Calculated properties

V_O near the SiO2/4H-SiC interface, polar (0001) and (000-1) faces, 3.1 Å into the amorphous SiO2 from interface 1, the Si face, (0001), of 4H-SiC against SiO2, total charge 0, reaction: Si-Si + a free H atom → Si• + H-Si, or a bridge of H by HISS (remark: one path at one site in one model; not checked against measurements) => reverse barrier 2.38 eV
alpha-Al2O3(0001) bearing 5.1 terminal OH/nm² and 5.1 bridging OH/nm², etch step *Al + *OH + HCl(g) + H2O(g) → *Al-Cl + H2O(g) + H2O(g) (HCl turning OH into H2O, with H2O as the proton's relay), 1.37 nm² surface cell by r²SCAN+rVV10 (remark: not checked against measurements; a higher saddle may lie on the way; the saddle covers only a later part of the step; the saddle covers only part of the step) => reverse barrier (from the adsorbed products) 0.24 eV
regular arsenic-arsenic bond near the interface of Al2O3 with the arsenic-terminated (001) face of In0.5Ga0.5As, 1.2 Å into the In0.5Ga0.5As from interface 1, the upper As-terminated (001) face of In0.5Ga0.5As against Al2O3, total charge 0, reaction: among the atoms of As-As + NH3, a step that breaks As-Al, O-Al and N-H and forms As-H by r²SCAN+rVV10 (remark: one path at one site in one model; a more direct path may be much lower; the products have a lower arrangement; not checked against measurements) => reverse barrier 1.01 eV
near-interface trivalent silicon (two Si back bonds, one O back bond), HfO2 on Si(001), 0.4 Å into the Si from interface 1, the upper (001) face of Si against HfO2, total charge 0, reaction: Si-H + NH3 → Si-NH2 + H2 by RPBE (remark: one path at one site in one model; the products have a lower arrangement; not checked against measurements) => reverse barrier 1.31 eV, reaction energy (final less initial state) -0.01 eV
near-interface trivalent silicon (two Si back bonds, one O back bond), Al2O3 on Si(001), 0.6 Å into the Si from interface 1, the upper (001) face of Si against Al2O3, total charge 0, reaction: Si• + H2S → Si-SH + H by HISS (remark: one path at one site in one model; the bonds that change differ from those named; the released atom ends up bonded, not free; only one step of a longer route, starting from an intermediate; not checked against measurements) => reverse barrier 0.35 eV
(110) face of GaAs with no preadsorbed species, etch step *AsH2 + *AsH → *As + AsH3(g) (AsH3 forming from AsH2 and a neighbouring AsH; once the site has reacted with 3 HCl), 1.35 nm² surface cell by HSE06-D3(BJ)//r²SCAN+rVV10 (remark: not checked against measurements; the initial surface may have a lower form; the product's form varies between like surfaces) => reverse barrier (from the adsorbed products) 0.58 eV
threefold-coordinated Si atom with one dangling bond and three C neighbours, near the interface between Al2O3 and 4H-SiC(0001), 0.8 Å into the 4H-SiC from interface 1, the Si face, (0001), of 4H-SiC against Al2O3, total charge 0, reaction: Si• + NH3 → Si-NH2 + H by HISS (remark: one path at one site in one model; an end point may not be fully relaxed; the climb out of an intermediate well exceeds this barrier; more than one step, with one saddle converged; not checked against measurements) => reverse barrier 1.39 eV
near-interface trivalent silicon (two Si back bonds, one O back bond), HfSiO4 on Si(001), 0.7 Å into the Si from interface 1, the upper (001) face of Si against HfSiO4, total charge 0, reaction: Si-H + H′2 → Si-H′ + HH′ by r2SCAN (remark: one path at one site in one model; the products have a lower arrangement; the same calculation in HSE06 missed its lab check) => reverse barrier 1.96 eV, reaction energy (final less initial state) 0.16 eV
Ge dangling bond bonded to two Si atoms and one Ge atom near the interface between SiO2 and fully relaxed Si0.5Ge0.5(001), 0.5 Å into the Si0.5Ge0.5 from interface 2, total charge 0, reaction: Ge• + NH3 → Ge-NH2 + H by r²SCAN+rVV10 (remark: one path at one site in one model; the bonds that change differ from those named; the released atom ends up bonded, not free; not checked against measurements) => reverse barrier 0.38 eV
anatase TiO2(001) ALD starting surface with 4.7 terminal hydroxyls (OH) per nm², reaction O-Ti(OiPr)3* + H2O → O-Ti(OH)(OiPr)2* + iPrOH (co-reactant's ligand exchange; following O-H* + Ti(OiPr)4 → O-Ti(OiPr)3* + iPrOH; the grafted Ti is bonded to one O and one OH of the surface), 1.28 nm² surface cell by RPBE//r²SCAN+rVV10 (remark: r2SCAN+rVV10 missed its lab check on barriers; a higher saddle may lie on the way; a lower path may exist; other bonds change too; the saddle covers only a later part of the step; the saddle covers only part of the step) => reverse barrier (from the adsorbed products) 0.10 eV
H-precovered GaN(0001), reaction site excepted, reaction In(CH3)3(g) + NH2* → NH(In(CH3)2)* + CH4(g) (exchange with a surface group; the two bonds swap partners) at a surface Ga atom, H coverage of 3/4 monolayer, adjacent Ga-H group, surface supercell of 1.05 nm² by rev-vdW-DF2//r²SCAN+rVV10 (remark: not checked against measurements; a higher saddle may lie on the way; the saddle covers only a later part of the step; the saddle covers only part of the step; the surface rearranged as it relaxed) => reverse barrier (from an intermediate) 0.65 eV
unmodified (10-10) surface of B4-type (wurtzite) ZnO, ligand transfer O* + BF3 → O-BF2* + F*, which hands F to a top Zn atom (originally bonded to 3 O), 1.34 nm² surface cell by r²SCAN+rVV10 (remark: not checked against measurements; a higher saddle may lie on the way; the saddle covers only part of the step) => reverse barrier 0.11 eV
a Ga dangling bond (backed by three As) near the interface of HfO2 on GaAs(110), 1.0 Å into the GaAs from interface 2, the lower (110) face of GaAs against HfO2, total charge 0, reaction: Ga• + H2O → Ga-OH + H by r2SCAN (remark: one path at one site in one model; the released atom ends up bonded, not free; not checked against measurements) => reverse barrier 0.87 eV
oxygen vacancy near the HfO2/Ge(001) interface, 0.4 Å into the amorphous HfO2 from interface 1, the upper (001) face of Ge against HfO2, total charge +2, reaction: H in the O vacancy + H on a nearby anion → the vacancy + H2 by HISS (remark: one path at one site in one model; the vacancy has moved by the end; not checked against measurements) => reverse barrier 0.84 eV, reaction energy (final less initial state) 0.90 eV
hydroxylated m-ZrO2(-111) (4.5 bridging OH nm⁻²), reaction OH* + CF3COOH → O2CCF3* + H2O (surface group's replacement), 1.33 nm² surface cell by HSE06-D3(BJ)//r²SCAN+rVV10 (remark: not checked against measurements; a barrierless path may exist; a higher saddle may lie on the way; a lower path may exist; the product isn't quite the equation's; the saddle covers only a later part of the step; the saddle covers only part of the step) => reverse barrier (from the adsorbed products) 0.31 eV
clean (10-10) surface of AlN, reaction N2H4(g) → NH2* + NH2* (dissociative adsorption; NH2 goes to the Al atom and NH2 to the N atom) at two bonded surface atoms (bare Al and bare N), 1.23 nm² surface cell by rev-vdW-DF2//r²SCAN+rVV10 (remark: r2SCAN+rVV10 missed its lab check on barriers; a lower path may exist; a spin crossing wasn't calculated; one fragment hasn't reached its own site; other bonds change too) => reverse barrier 1.15 eV
O-vacancy defect near the interface of an amorphous La2O3 film on amorphous HfO2, 0.5 Å into the amorphous La2O3 from interface 1, total charge +2, reaction: among the atoms of H in the O vacancy + H on a nearby anion, a step that breaks La-O, La-O, La-O, La-O, La-H, Hf-O, Hf-H and O-H and forms La-H, La-O, La-O, La-O, La-H, La-H, O-H, Hf-O and Hf-H by HISS (remark: one path at one site in one model; a more direct path may be much lower; may include a change elsewhere in the stack; not checked against measurements) => reverse barrier 1.17 eV
Ge dangling bond with three Ge back-bonds in the near-interface region of Ge(001) covered by Al2O3, 0.7 Å into the Ge from interface 1, the upper (001) face of Ge against Al2O3, total charge 0, reaction: among the atoms of Ge-H + HF, a step that breaks Ge-F, Ge-H, Ge-O, Al-O, O-Al and O-H and forms Ge-O, Ge-O, Ge-F, Al-O, Al-O, Al-F and H-H by r²SCAN+rVV10 (remark: one path at one site in one model; a more direct path may be much lower; an end point may not be fully relaxed; may include a change elsewhere in the stack; more than one step, with one saddle converged; not checked against measurements) => reverse barrier 1.06 eV
near-interface Si dangling bond with one Si–Si and two Si–O back bonds in a stack of SiO2 on Si0.75Ge0.25(110) coherently strained to Si, 1.4 Å into the amorphous SiO2 from interface 1, total charge 0, reaction: Si• + H2S → Si-SH + H by HISS (remark: one path at one site in one model; the bonds that change differ from those named; the released atom ends up bonded, not free; an end point may not be fully relaxed; more than one step, with one saddle converged; not checked against measurements) => reverse barrier 1.67 eV
a Ga dangling bond (backed by three N) near the interface of SiO2 on the polar faces of GaN, 0.7 Å into the GaN from interface 1, the Ga face, (0001), of GaN against SiO2, total charge 0, reaction: among the atoms of Ga-H + HF, a step that breaks Ga-O and F-H and forms Ga-F and H-H by HSE06 (remark: one path at one site in one model; a more direct path may be much lower; the H2 is bound to the site; an end point may not be fully relaxed; the top is that of the reactants' approach, before the bond breaks; more than one step, with one saddle converged; the path dips below its end; not checked against measurements) => reverse barrier 0.88 eV
amorphous SiO2 with a surface F coverage of 4.1 nm⁻², etch step (*O)SiF3 + HF(g) + NH3(g) → *OH + NH3(g) + SiF4(g) (HF breaking the last Si-O back bond, with NH3 as the proton's relay; once the site has reacted with 2 HF), at the Si atom initially coordinated to three F at 1.56, 1.57 and 1.57 Å and one O at 1.60 Å, breaking the 1.60 Å bond, 1.45 nm² supercell by RPBE//r²SCAN+rVV10 (remark: r2SCAN+rVV10 missed its lab check on barriers; a barrierless path may exist; a higher saddle may lie on the way; one patch of a glass that a learned potential made; one site of one small amorphous model; the saddle covers only a later part of the step; the saddle covers only part of the step; the surface is metastable, as it has a lower form) => reverse barrier (from the adsorbed products) 0.31 eV